Hg3Te2Se (No. 5) | r2SCAN+rVV10 | E_form -0.18 eV atom⁻¹
Ag2BiCu4O8 (No. 139) | r2SCAN | E_form -0.62 eV atom⁻¹
Cu2ScInO4 (No. 10) | HSE06 | E_form -1.86 eV atom⁻¹
Ta12C11As2 (No. 164) | r2SCAN | E_form -0.63 eV atom⁻¹
orthorhombic perovskite erbium aluminate | r2SCAN | E_form -3.69 eV atom⁻¹
HgAsO3I (No. 2) | r2SCAN+rVV10 | E_form -0.96 eV atom⁻¹
CsCl-type iron monosilicide | r2SCAN | E_form -0.27 eV atom⁻¹; vs measured: FeSi (P213): formation enthalpy -76.9 kJ/mol (298 K)
NaTlF4 (No. 143) | r2SCAN+rVV10 | E_form -2.42 eV atom⁻¹
Al3BC3 (No. 161) | r2SCAN | E_form -0.13 eV atom⁻¹
Sr2Pr2O5 (R-3m) | r2SCAN | E_form -3.30 eV atom⁻¹
NiAlGe (No. 216) | PBEsol | E_form -0.45 eV atom⁻¹
NiPdAu5CdIn (No. 1) | r2SCAN | E_form -0.12 eV atom⁻¹
Dy2O3 (R-3m) | r2SCAN | E_form -3.83 eV atom⁻¹; vs measured: Dy2O3 (Ia-3): formation enthalpy -445.2 kcal/mol (298 K)
inverse perovskite Ba3GeO (No. 62) | PBEsol | E_form -1.39 eV atom⁻¹
RbIrSe2 (R-3m) | r2SCAN+rVV10 | E_form -0.74 eV atom⁻¹
Sr5V3O13 (No. 147), no spin | r2SCAN+U | E_form -3.00 eV atom⁻¹
Y6Ni2Sn (No. 71) | r2SCAN | E_form -0.40 eV atom⁻¹
Li2RhBi (No. 216) | r2SCAN+rVV10 | E_form -0.39 eV atom⁻¹
MnIn17Ga18As35Se (No. 6) | r2SCAN+rVV10 | E_form -0.39 eV atom⁻¹
TlIn16Se7S16 (Pmm2) | HSEsol | E_form -0.59 eV atom⁻¹
TaPd3Te (Amm2) | PBEsol | E_form -0.42 eV atom⁻¹
CaLaCu4 (No. 191) | r2SCAN | E_form -0.13 eV atom⁻¹
KTi3SnSb2 (P-3m1) | r2SCAN+rVV10 | E_form -0.45 eV atom⁻¹
Rb2CoSe2 (No. 72) | r2SCAN+rVV10 | E_form -0.98 eV atom⁻¹
Li2SiTeO6 (R3) | r2SCAN+rVV10 | E_form -2.10 eV atom⁻¹
MoTeSe (No. 186) | r2SCAN+rVV10 | E_form -0.51 eV atom⁻¹
Ca16Si3Sb2Te7 (Pm) | r2SCAN+rVV10 | E_form -1.28 eV atom⁻¹
Ba10Au3I17 (No. 11) | r2SCAN+rVV10 | E_form -1.86 eV atom⁻¹
Li20Sr10GeSi8O36(O2)2 (No. 1) | HSE06 | E_form -2.56 eV atom⁻¹
CaGd4Bi4O13 (No. 12) | r2SCAN | E_form -2.54 eV atom⁻¹
HgBe7Te8 (Cm) | r2SCAN+rVV10 | E_form -0.38 eV atom⁻¹
Tl2ZnGeTe4 (No. 121) | r2SCAN+rVV10 | E_form -0.33 eV atom⁻¹